First-principles data

InGa2Al3P6 (space group Cm); GGA-PBEsol; lattice constant a: 6.769 Å; lattice constant b: 11.73 Å; lattice constant c: 6.758 Å; density: 3.421 g/cm³; mean distance to the nearest neighbour: 2.371 Å; β of the conventional cell: 109.5 °